Simulation summary

LDA gives a neutral Zr-on-Ti antisite defect (Zr_Ti) (site 3 of 5) in Zr2Ti6Si7Ge (Cm, no. 8) (pure-element reservoirs, 32-atom supercell) (remark: doubtful: it includes the strain energy of another functional's geometry) a formation energy of -0.5 eV. HSE06 predicts that a neutral Sc vacancy (V_Sc) in ScPd6Sb (P4/mmm, no. 123) (pure-element reservoirs, 32-atom supercell) (remark: doubtful: it includes the strain energy of another functional's geometry) has a formation energy of 4.6 eV. PBEsol gives a neutral Si vacancy (V_Si) (next to 2 Pd, 6 Sc and 1 Si) in Sc5Pd4Si6 (C2/m, no. 12) (pure-element reservoirs, 30-atom supercell) a formation energy of 3.2 eV. r2SCAN gives a neutral P vacancy (V_P) (site 3 of 5) in In2Al6P5As3 (P3m1, no. 156) (pure-element reservoirs, 48-atom supercell) (remark: doubtful) a formation energy of 2.9 eV. HSE06 gives neutral interstitial Xe (Xe_i) in LiRuF6 (P312, no. 149) (pure-element reservoirs, 24-atom supercell) (remark: doubtful: it includes the strain energy of another functional's geometry) a formation energy of 5.7 eV. r2SCAN predicts that a neutral Se-on-Bi antisite defect (Se_Bi) in LaTl2BiSe4 (P2/m, no. 10) (pure-element reservoirs, 32-atom supercell) has a formation energy of 2.7 eV. r2SCAN gives neutral interstitial H (H_i) in Al5P2Sb3 (Imm2, no. 44) (pure-element reservoirs, 30-atom supercell) a formation energy of 1.5 eV. PBEsol predicts that a neutral Al vacancy (V_Al) in ScGa3Al2N6 (P-4m2, no. 115) (pure-element reservoirs, 48-atom supercell) has a formation energy of 8.6 eV. HSE06 predicts that a neutral Ba-on-Sc antisite in Ba3Sc2TaO9 (P-3m1) (30-atom cell, from the pure elements) (remark: doubtful: it includes the strain energy of another functional's geometry) has a formation energy of 5.3 eV. PET-MAD-S 1.6 (machine-learned potential) predicts that a neutral Y vacancy (V_Y) (site 2 of 3) in Y5S6 (C2/m, no. 12) (33-atom supercell, S-rich conditions) has a formation energy of -3.1 eV. HSE06 gives a neutral C vacancy in HfZrCS (R3m) (28-atom cell, from the pure elements) (remark: doubtful: it includes the strain energy of another functional's geometry) a formation energy of 3.8 eV. AM05 gives a neutral Se vacancy (next to 1 Cd, 1 Hg and 2 Pb) in PbCd2Hg2Se5 (P1) (30-atom cell, from the pure elements) (remark: doubtful: it includes the strain energy of another functional's geometry) a formation energy of 1.1 eV. GAM predicts that a neutral Fe vacancy (V_Fe) (next to 8 Fe) in Fe8Co (I4/mmm, no. 139) (27-atom supercell, Fe-rich conditions) (remark: doubtful: it includes the strain energy of another functional's geometry) has a formation energy of 2.6 eV. LDA gives a neutral Ba vacancy (V_Ba) in Ba2CdH6 (I4/mmm, no. 139) (pure-element reservoirs, 45-atom supercell) (remark: doubtful: it includes the strain energy of another functional's geometry) a formation energy of 5.4 eV. r2SCAN gives a neutral Hg vacancy in HgZnSTe (I212121) (32-atom cell, from the pure elements) a formation energy of 1.4 eV. r2SCAN gives neutral interstitial H (H_i) in Zr2IrNi3Si4 (P-4m2, no. 115) (pure-element reservoirs, 40-atom supercell) a formation energy of 0.8 eV. PBEsol predicts that the neutral Mg self-interstitial (Mg_i) in MgZnGe3O8 (Cm, no. 8) (pure-element reservoirs, 26-atom supercell) (remark: doubtful: a reported test of magnetic order or of stability may not show what is said of it) has a formation energy of 0.5 eV. r2SCAN+D3(BJ) predicts that neutral interstitial H (H_i) in In3Al2NP4 (Cm, no. 8) (pure-element reservoirs, 30-atom supercell) (remark: doubtful: it includes the strain energy of another functional's geometry) has a formation energy of 0.3 eV. SevenNet-0 (machine-learned potential) predicts that a neutral Al vacancy (site 1 of 5) in In2Al5P2As5 (Cm) (42-atom cell, from the pure elements) has a formation energy of 2.5 eV. r2SCAN+rVV10 gives a neutral Ni-on-Pd antisite defect (Ni_Pd) in FePtPdNi (I-4m2, no. 119) (pure-element reservoirs, 32-atom supercell) (remark: doubtful: it includes the strain energy of another functional's geometry) a formation energy of 0.1 eV. r2SCAN predicts that a neutral Ti-on-Au antisite defect (Ti_Au) in Ti6PtAu (Pm-3, no. 200) (pure-element reservoirs, 32-atom supercell) has a formation energy of 2.3 eV. MS1 predicts that a neutral Cd-on-Pb antisite defect (Cd_Pb) in PbCdSn2Te4 (P2/m, no. 10) (pure-element reservoirs, 32-atom supercell) (remark: doubtful: it includes the strain energy of another functional's geometry) has a formation energy of 0.3 eV. r2SCAN+rVV10 gives a neutral Pb vacancy (V_Pb) (next to 3 S and 3 Se) in Pb7SnS6Se2 (P-1, no. 2) (pure-element reservoirs, 32-atom supercell) a formation energy of 1.6 eV. r2SCAN gives a neutral S vacancy (site 4 of 4) in KV5S8 (C2/m) (28-atom cell, from the pure elements) (remark: doubtful: the cell, or its vacuum, may be too small for this result) a formation energy of 2.5 eV. r2SCAN gives a neutral Te vacancy in Sc2TeSe (P-6m2) (36-atom cell, from the pure elements) a formation energy of 4.0 eV. r2SCAN+SOC gives the neutral Mg self-interstitial (Mg_i) in Mg5In2Ga (C2/m, no. 12) (pure-element reservoirs, 32-atom supercell) (remark: doubtful: it includes the strain energy of another functional's geometry) a formation energy of 0.9 eV. r2SCAN-L gives a neutral Mn-on-Ta antisite defect (Mn_Ta) in Ta3Mn (Pm-3n, no. 223) (32-atom supercell, Mn-rich conditions) (remark: doubtful: it includes the strain energy of another functional's geometry) a formation energy of 0.2 eV. PBEsol predicts that a neutral Ga vacancy (V_Ga) in Fe6Ga2B (P31m, no. 157) (pure-element reservoirs, 27-atom supercell) has a formation energy of 2.5 eV. r2SCAN gives a neutral Fe-on-Cu antisite defect (Fe_Cu) in FePt9Cu2 (P4/mmm, no. 123) (pure-element reservoirs, 48-atom supercell) (remark: not the ground state) a formation energy of -0.8 eV. PBEsol predicts that a neutral Zr-on-Pd antisite (site 4 of 4) in Zr2Pd9Ge (P4/mmm) (24-atom cell, from the pure elements) has a formation energy of 0.4 eV. rMS-RPBEl gives neutral interstitial B (B_i) in LiBa3Ta2O9 (P-3m1, no. 164) (pure-element reservoirs, 30-atom supercell) (remark: doubtful: it includes the strain energy of another functional's geometry) a formation energy of -3.6 eV. PBEsol predicts that a neutral Cr-on-In antisite in a sheet of InCrS3 (20-atom cell, from the pure elements) (remark: doubtful: this method may have relaxed the cell to another structure than the given one) has a formation energy of -0.1 eV.